Calculated properties

DFT-PBEsol predicts that Zr diffusion along the Σ5 (210)[001] symmetric tilt grain boundary in fcc Rh (remark: the same calculation in r2SCAN missed its lab check) has an energy barrier for migration along [001] of the pair formed by Zr on a Rh site and a Rh vacancy of 2.28 eV, an energy barrier for migration along [12̄0] of the pair formed by Zr on a Rh site and a Rh vacancy of 2.64 eV, a diffusion barrier of the Zr interstitial or interstitialcy along [001] of 1.85 eV and a diffusion barrier of the Zr interstitial or interstitialcy along [12̄0] of 2.32 eV.